Simulation summary

[DD-r²SCAN] anatase O2Ti (space group I41/amd), Sc at the Ti position (ScTi), net spin 1 μB at charge 0 and 0 μB at charge -1 (remark: the same atoms are lower as another defect; from an extrapolated curve; such values missed their lab check): relaxation energy in charge state 0, from the equilibrium geometry of charge state -1 = 1.22 eV, Huang–Rhys factor on the q = 0 potential energy surface, starting from the q = -1 structure = 28
[PBEsol ΔSCF on r²SCAN geometries] W(110)-electrode/monoclinic HfO2(010)/W(110)-electrode structure, added O atom (bonded to 5 W at 1.93 to 2.31 Å; 2.5 Å into the electrode from the electrode's outer plane) at interstitial O (2.5 Å into the electrode from the electrode's outer plane) in a stack (remark: atoms' shifts narrowly missed their lab check; one small model of the interface; the shift's zero is unsure by a few tenths of an eV; includes this model's interface dipole): binding-energy shift of the O 1s photoelectron line from its mean position in defect-free m-HfO2(010) at 3–5.5 Å from the metal = 1.45 eV, initial-state term of ΔEB(O 1s) relative to the mean EB at 3–5.5 Å from the metal in defect-free monoclinic HfO2(010) = 2.15 eV, O 1s core-level shift due to final-state effects, taking as reference the mean line 3 to 5.5 Å from the metal in the defect-free monoclinic HfO2(010) film = -0.70 eV
[DD-RSH-CAM] alpha-O2Te (space group P41212), Ca at the Te position (CaTe) (remark: a further charge may be stable): highest stable defect charge state = 0.00 e, lowest stable charge state = -2 e
[optB86b-vdW] 4-layer stack of GaS in AbbA CaaC AccA CbbC stacking, sites lettered from the bottom, anions in capitals (remark: not checked against measurements): ⟨φ⟩_2 − ⟨φ⟩_1 (layer averages of the electrostatic potential at the atoms, numbered from the lowest layer) = 21.7 mV, ⟨φ⟩_3 − ⟨φ⟩_2 (layer averages of the electrostatic potential at the atoms, numbered from the lowest layer) = 0.0 mV, ⟨φ⟩_4 − ⟨φ⟩_3 (layer averages of the electrostatic potential at the atoms, numbered from the lowest layer) = -21.7 mV
[r2SCAN meta-GGA] In interstitial in a-Ti42Si8N50, relaxed from the largest voids, mean over sites (remark: a learned potential made the glass): electrons lost by In at the lowest-barrier hop's transition state (Bader analysis) = 0.75 e, Bader volume of In at the saddle point of the lowest-barrier hop = 19.5 Å3, magnetic moment of In at the saddle point of the jump with the lowest migration barrier = 0 Bohr magnetons, distance from In to its nearest atom at the easiest hop's saddle = 2.20 Å
[r²SCAN+rVV10] hydroxylated bixbyite Y2O3(111), with 3.1 bridging OH per nm², O atom (in C5HF6O2; bonded to C, and to Y of the surface; one of 2 alike) of reacted hexafluoroacetylacetone (enol) (split into C5HF6O2 (on Y) and H (on O)), coverage 0.52 per nm² (remark: other products may be lower): O–C bond length = 1.24 Å, distance from adsorbate O to the bonded surface Y atom = 2.39 Å, height z (z = 0 at the top heavy atom of the adsorbate-free surface) = 0.6 Å
[HSE06 hybrid DFT] GaInO4Zn (space group P2/m), Sn–vacancy defect pair (SnGa–VGa), with its cations ordered, net spin 2 μB at charge 0 and 1 μB at charge -1 (remark: one charge is never the lowest (negative U); the spin is unsure; the carrier changes its orbital on the way; such barriers missed their lab check, and real ones can be far lower): non-radiative electron-capture barrier by Marcus theory, starting from charge state 0 = 0.24 eV, Marcus-theory energy barrier to hole capture, initial charge -1 = 0.00 eV
[RPBE ΔSCF on r²SCAN+rVV10 geometries] adsorbate-free (111) surface of CoSi2 with Si/Co/Si as its top three atomic layers, Sn atom (bonded to 2 Cl, and to Si of the surface) of intact adsorbed SnCl4, coverage 0.91 per nm² (remark: its lab check passed, but had no case like this; partly dissociated, with a bond stretched by over 18%; its calibration, in a metal, may not carry over; at best metastable, as a reacted form is lower): Sn 3d5/2 BE (vs. EF, one-point calibration to experiment) = 486.11 eV
[HSE06 on r²SCAN+rVV10 geometries] wurtzite-type GaN with magnesium substituted on 16.7% and tin on 16.7% of the cation sites, stress-free, one quasi-random Ga32Mg8Sn8N48 cell, uniform polarization reversal through the layered hexagonal structure (remark: not checked against measurements): polarization switching barrier = 352.5 meV per formula unit
[r2SCAN meta-GGA] Ru at the Mo/TaN coincidence phase boundary, (110) plane of Mo against the Ta-terminated (0001) plane of WC-type TaN, one solute atom per 1.05 nm², matched at 15:14 surface cells, rotated by 0.4°, TaN strained by 1.4% and -0.7% (remark: not checked against measurements; an idealized interface, with no sites tried inside the TaN): segregation energy at the preferred site with respect to the substitutional position in bulk Mo (negative = exothermic) = -0.60 eV
[rev-vdW-DF2] otherwise clean Si0.25Ge0.75(001)-2×1, band of the Si-Cl stretch of Cl bonded to Si (one mode per cell) at the reacting site before the step Cl* + H* → HCl(g) (at neighbouring atoms of two dimers in one row (Si-Cl and Si-H)), 2.5 nm² cell: harmonic vibrational wavenumber ν̃ = 470 cm-1
[HSE06 on r²SCAN+rVV10 geometries] bilayer of α-In2Se3-type In2Te3 (fourfold side down) in AbBcA BaAcB stacking, sites lettered from the bottom, anions in capitals (remark: not checked against measurements; a layer's own planes slip at some shifts, so it may keep its form only by symmetry): VBM vs. upper vacuum level (at 0.29 of Γ→M) = -5.973 eV, layer-projected weight of the valence band maximum (VBM) on layer 1 from the bottom = 0.00 %, layer-projected weight of the valence band maximum (VBM) on layer 2 from the bottom = 100 %, Γ-valley conduction band edge Ec relative to the vacuum level on the upper side = -5.602 eV, layer-projected weight of the conduction band minimum (CBM) on layer 1 from the bottom = 90 %, layer-projected weight of the conduction band minimum (CBM) on layer 2 from the bottom = 10 %
[PBEsol on HSE06 geometries] periclase (MgO), Pd at the Mg position (PdMg), charge -1, spin 1/2, about D4h symmetry, nucleus: Mg with 6 O at 1.92 to 2.13 Å, 4.3 Å from the atom with the most spin, mean of 2 alike: ²⁵Mg quadrupolar coupling constant CQ = -11.3 MHz, spin-up minus spin-down electron count in the atom's Voronoi cell = -0.001 electrons
[r2SCAN meta-GGA] bromellite (BeO), vacant O site (VO), net spin 1 μB at charge -1 and 0 μB at charge -2 (remark: one charge is never the lowest (negative U); this method missed its lab check): trap level Et − Ev (−1/−2) = 7.58 eV, trap depth Ec − Et (−1/−2) = 0.98 eV
[r2SCAN meta-GGA] h-BN, Si–vacancy defect pair (SiB–VN), at the measured lattice, charge -2 (remark: such values missed their lab check): initial-state N 1s core-level shift ΔEB with respect to the perfect crystal for the atom at 1.9 Å from the defect centre = -2.60 eV, initial-state N 1s core-level shift ΔEB with respect to the perfect crystal for the atom at 2.0 Å from the defect centre = -2.70 eV, initial-state contribution to the N 1s XPS binding-energy shift from the pristine crystal, averaged over 2 atoms 2.8 Å from the defect centre = -2.21 eV, initial-state N 1s core-level shift ΔEB with respect to the perfect crystal for the atom at 2.9 Å from the defect centre = -2.15 eV, initial-state contribution to the N 1s XPS binding-energy shift from the pristine crystal, averaged over 2 atoms 3.1 Å from the defect centre = -1.56 eV, initial-state N 1s core-level shift ΔEB with respect to the perfect crystal for the atom at 3.2 Å from the defect centre = -2.10 eV
[rev-vdW-DF2] dissociation of adsorbed CH3CH2I into adsorbed C2H5 and I on Ru(0001) with 1.9 preadsorbed Cp ligands per nm², 1.59 nm² cell (remark: not checked against measurements): ΔE of reaction with adsorbates at infinite separation = -1.40 eV